Mg7In (space group P-6m2) / LAK / volume 22.5 Å³ per atom
Si2CO6 (space group C2), +1.5% equibiaxial strain in (001) / r²SCAN+D3(BJ) / volume 10.4 Å³ per atom